Calculated properties

Within DFT (PBEsol), Rb2TlScCl6 (space group P4/mmm) is found to have a density of states within about 0.2 eV of the Fermi level of 0.151 states/eV per atom.